Formula & Symmetry & Theory & CIELAB lightness & CIELAB a* & Yellowness (b*) & Chroma C* \\
\hline
HfPd4Zn2Sn & P4/mmm & DFT (r2SCAN) & 72 & 0.00 & 0.00 & 1 \\